With transition-state theory on optB88-vdW//r2SCAN+rVV10, we obtain for the reaction O-H* + Hf(MeCp)2Me(OMe) → O-Hf(MeCp)2Me* + MeOH (Hf(MeCp)2Me(OMe) = methoxo(methyl)bis(methylcyclopentadienyl)hafnium) at a full inhibitor layer of acetic acid (bound by AcOH + OH* → C2H3O2* + H2O; 3.4 per nm²) on amorphous SiO$_2$ surface with an OH density of 4.1 nm⁻² (1.45 nm² supercell, gas pressure 10 Pa) (remark: not checked against measurements; a spectator ligand has slipped on or left its metal; from a constrained structure, not a true saddle; one patch of a glass that a learned potential made; the slab has a lower form; with estimated vibrations) a log10[k(250 °C)/s⁻¹] for the adsorbed precursor state reacting of -9.4.